Simulation summary

Calculations on Ta2CrS6 (C2/m) with DFT-r2SCAN yield a theoretical Eg of 0.00 eV.

Calculations on Ge substituting for N in KNCO (R3m) (1 in 16) with DFT-r2SCAN yield a net spin magnetization integrated over the cell of 1 μB and a max. atomic spin moment ms of 0.093 μB.

Calculations on CuMnBiSe3(010) surface (P2_1/m) (7.8 Å film) with DFT-r2SCAN (remark: not the ground state) yield a conduction band minimum below the vacuum level of 4.27 eV.

Calculations on the point defect Y_Au⁰ in YRhAu2 (I4/mmm) (36-atom cell) with DFT-r2SCAN yield a density of electronic states g(E) within roughly 0.4 eV on either side of the Fermi level of 0.330 states/eV per atom.